{"compound": "Ir", "space_group": "Fm3̄m, no. 225", "system": "Ti-O pair (Ti on Ir's site and O off-centre on a vacant Ir site), 108-site supercell, 2.81 Å apart, on lattice sites 2.72 Å apart, sharing 1 host neighbour, O beside 3 Ir", "method": "r²SCAN", "shortest O-Ir interatomic distance [Å]": 2.01, "distance of the oxygen atom from its nominal lattice position [Å]": 1.07}